DFT results

We ran PBE0-D3(BJ) on the gas-phase reaction Zr(NHEt)(NMe2)3 → Zr(NH2)(NMe2)3 + C2H4 (remark: not checked against measurements) and found that its activation enthalpy at 298 K (one step) is 262.7 kJ/mol and its activation entropy at 298 K and 1 bar (one step) is -4 J/(mol K).
We ran PBE0-D3(BJ) on the gas-phase reaction MoCpMe(CO)3 + H2 → MoCpH(CO)3 + CH4 (remark: not checked against measurements; oxidative addition wasn't searched) and found that its activation enthalpy at 298 K (one step, from separated reactants) is 184.4 kJ/mol and its activation entropy at 298 K and 1 bar (one step, from separated reactants) is -100 J/(mol K).
We ran r²SCAN-D4//PBE0-D3(BJ) on the gas-phase reaction V(NEtMe)4 + H2O → V(NEtMe)3(OH) + HNEtMe (remark: not checked against measurements; the barrier from the reactants' complex may be much higher) and found that its activation enthalpy at 298 K (one step, from separated reactants) is 0.5 kJ/mol.
When the gas-phase reaction Co(iPr-amd)2 → Co(iPr-amd)(CH3) + CH3CH(CH3)NCNCH(CH3)CH3 (iPr-amd: N,N'-diisopropylacetamidinate) is calculated with optB88-vdW//PBE0-D3(BJ) (remark: the same calculation in ωB97M-V missed its lab check on main-group barriers; the saddle lies below the separated products; a bond opens before this saddle, over an unknown barrier), the activation enthalpy at 298 K (one step) is 200.7 kJ/mol.
We ran ωB97M-V//ωB97X-D3(BJ) on the gas-phase reaction Hf(CH3O)3Cp + Si(OH)(CH3)(OSiH3)2 → Hf(OSi(CH3)(OSiH3)2)(CH3O)3 + CpH (second reactant: a molecular model of a silanol beside a methyl; surface modeled: a low-k organosilicate) (remark: not checked against measurements; another of the model's groups binds in the highest saddle, which may lie too low) and found that its activation enthalpy at 298 K (from separated reactants, singlet path) is 17.7 kJ/mol.
We ran ωB97M-V//PBE0-D3(BJ) on the gas-phase reaction Sb(iBu)3 → SbH(iBu)2 + Me2C=CH2 (remark: not checked against measurements) and found that its activation enthalpy at 298 K (one step) is 265.8 kJ/mol, its Gibbs energy of activation at 298 K and 1 bar (one step) is 263 kJ/mol, its Gibbs energy of activation at 500 K and 1 bar (one step) is 261 kJ/mol and its Gibbs energy of activation at 700 K and 1 bar (one step) is 258 kJ/mol.
We ran PW6B95-D3(BJ)//ωB97X-D3(BJ) on the gas-phase oxidative addition RhCp + HI → RhHCpI (remark: the same calculation in ωB97M-V missed its lab check on activation energies) and found that its activation enthalpy at 298 K (from separated reactants, triplet path) is -65.3 kJ/mol.
When RhCl(PF3) + NH3 → RhH(NH2)Cl(PF3) (gas phase, oxidative addition) is calculated with r²SCAN-D4//ωB97X-D3(BJ) (remark: the same calculation in ωB97M-V missed its lab check on activation energies), the activation enthalpy at 298 K (from separated reactants, triplet path) is 56.0 kJ/mol.
When the gas-phase abstraction SiF4 + SiH3 → SiF3 + SiH3F is calculated with PW6B95-D3(BJ)//ωB97X-D3(BJ) (remark: the same calculation in ωB97M-V missed its lab check on activation energies), the activation enthalpy at 298 K (from separated reactants, doublet path) is 105.5 kJ/mol.
When the reaction HfCl4(g) + SiH3N(CH3)2(g) → Hf(N(CH3)2)Cl3(g) + SiH3Cl(g) (ligand exchange) is calculated with ωB97M-V//ωB97X-D3(BJ) (remark: not checked against measurements; the saddle lies below the separated products), the activation enthalpy at 298 K (from separated reactants, singlet path) is 20.6 kJ/mol.
We ran r²SCAN-D4//PBE0-D3(BJ) on the gas-phase reaction SiMe(NMe2)3 + HF → SiF(NMe2)3 + CH4 (remark: not checked against measurements; the barrier from the reactants' complex may be much higher) and found that its activation enthalpy at 298 K (one step, from separated reactants) is 126.9 kJ/mol.
When the gas-phase abstraction Cu(iPr-amd) + OH → Cu(CH3CH(CH3)NC(CH2)NCH(CH3)CH3) + H2O (iPr-amd: N,N'-diisopropylacetamidinate) is calculated with PW6B95-D3(BJ)//ωB97X-D3(BJ) (remark: the same calculation in ωB97M-V missed its lab check on activation energies), the activation enthalpy at 298 K (from separated reactants, doublet path) is -64.2 kJ/mol.
We ran ωB97M-V//ωB97X-D3(BJ) on the gas-phase oxidative addition Ir(Me-amd)(CO)2 + SiH4 → IrH(Me-amd)(SiH3)(CO)2 (Me-amd: N,N'-dimethylacetamidinate) (remark: this method missed its lab check on activation energies) and found that its activation enthalpy at 298 K (from separated reactants, singlet path) is 41.2 kJ/mol.
We ran ωB97M-V//PBE0-D3(BJ) on the gas-phase reaction GaMe2(NHEt) → GaHMe2 + HN=CHMe (remark: not checked against measurements) and found that its activation enthalpy at 298 K (one step) is 148.2 kJ/mol, its Gibbs energy of activation at 298 K and 1 bar (one step) is 153 kJ/mol, its Gibbs energy of activation at 500 K and 1 bar (one step) is 155 kJ/mol and its Gibbs energy of activation at 700 K and 1 bar (one step) is 156 kJ/mol.
We ran PBE0-D3(BJ) on the gas-phase reaction Ru(MeCp)(dmpd) + NH3 → Ru(dmpd)(NH2) + MeCpH (dmpd: 2,4-dimethylpentadienyl) (remark: not checked against measurements; the saddle lies below the separated products; the barrier from the reactants' complex may be much higher) and found that its activation enthalpy at 298 K (one step, from separated reactants) is 180.2 kJ/mol and its activation entropy at 298 K and 1 bar (one step, from separated reactants) is -163 J/(mol K).
When the gas-phase reaction Hf(N(CH3)2)3Cp + SiH3NHSiH3 → Hf(N(SiH3)2)(N(CH3)2)3 + CpH (second reactant: a molecular model of an imide bridge; surface modeled: silicon nitride) is calculated with r²SCAN-D4//ωB97X-D3(BJ) (remark: not checked against measurements), the activation enthalpy at 298 K (from separated reactants, singlet path) is 81.2 kJ/mol.
We ran PW6B95-D3(BJ)//ωB97X-D3(BJ) on gas-phase abstraction from ZrCl4 by SiCl3 to form ZrCl3 and SiCl4 (remark: the same calculation in ωB97M-V missed its lab check on activation energies; the saddle lies below the separated products) and found that its activation enthalpy at 298 K (from separated reactants, doublet path) is 11.3 kJ/mol.
When the gas-phase reaction SiH3Ph → SiH2 + C6H6 is calculated with ωB97M(2)//PBE0-D3(BJ) (remark: not checked against measurements), the activation enthalpy at 298 K (one step) is 284.0 kJ/mol.
We ran r²SCAN-D4//ωB97X-D3(BJ) on the gas-phase reaction Al(CH3CH(CH3)O)(CH3)2 + B(OH)(OSiH3)2 → Al(OB(OSiH3)2)(CH3CH(CH3)O)(CH3) + CH4 (second reactant: a molecular model of boron's hydroxyl; surface modeled: silica) (remark: not checked against measurements) and found that its activation enthalpy at 298 K (from separated reactants, singlet path) is -28.8 kJ/mol.
We ran PW6B95-D3(BJ)//ωB97X-D3(BJ) on the silyl-transfer reaction AlCl3 + SiHCl3 → Al(SiCl3)Cl2 + HCl in the gas phase (remark: not checked against measurements) and found that its activation enthalpy at 298 K (from separated reactants, singlet path) is 153.5 kJ/mol.
When the gas-phase reaction CrO2(NMe2)2 → CrO2H(NMe2) + MeN=CH2 is calculated with ωB97M-V//PBE0-D3(BJ) (remark: not checked against measurements), the activation enthalpy at 298 K (one step) is 216.2 kJ/mol, the Gibbs energy of activation at 298 K and 1 bar (one step) is 219 kJ/mol, the Gibbs energy of activation at 500 K and 1 bar (one step) is 219 kJ/mol and the Gibbs energy of activation at 700 K and 1 bar (one step) is 219 kJ/mol.
When the gas-phase reaction Hf(CH3)2Cp2 + cyclo[OSiH2OSiH2OSiH2OSiH2] → Hf(OSiH2OSiH2OSiH2OSiH2CH3)(CH3)Cp2 (second reactant: a molecular model of a siloxane ring of four Si; surface modeled: silica) is calculated with PW6B95-D3(BJ)//ωB97X-D3(BJ) (remark: not checked against measurements), the activation enthalpy at 298 K (from separated reactants, singlet path) is 46.2 kJ/mol.
We ran PW6B95-D3(BJ)//ωB97X-D3(BJ) on gas-phase abstraction from NbCl5 by CH3 to form NbCl4 and CH3Cl (remark: the same calculation in ωB97M-V missed its lab check on activation energies) and found that its activation enthalpy at 298 K (from separated reactants, doublet path) is 6.1 kJ/mol.
We ran PW6B95-D3(BJ)//ωB97X-D3(BJ) on RhCl(PF3)2 + N2H4 → Rh(NH2)2Cl(PF3)2 (gas phase, oxidative addition) (remark: the same calculation in ωB97M-V missed its lab check on activation energies; spin-contaminated) and found that its activation enthalpy at 298 K (from separated reactants, singlet path) is 52.7 kJ/mol.